Simulation summary

HSE06 run on SnSi15 (P3m1, #156), neutral silicon vacancy (site 2 of 15), 64-atom cell finished: mean density of states in a window of roughly ±0.4 eV centred on EF = 0.068 states/eV per atom